Calculated properties

LDA gives SnInCu2Pt2 in I4mm an average DOS within approximately ±0.2 eV of the Fermi level of 0.357 states/eV per atom. rVV10 gives zirconium(IV) telluride in R-3m an average DOS within approximately ±0.2 eV of the Fermi level of 0.305 states/eV per atom and a Fermi velocity averaged over the Fermi surface of 4.515 10⁵ m/s. HISS+SOC predicts that TiPtAuZn in I-4m2 has an average DOS within approximately ±0.2 eV of the Fermi level of 0.469 states/eV per atom and a Fermi velocity averaged over the Fermi surface of 5.757 10⁵ m/s. PBEsol+SOC gives Zn2NiRu in P4/mmm (at the lattice parameters of FeNiZn2) an average DOS within approximately ±0.2 eV of the Fermi level of 0.840 states/eV per atom.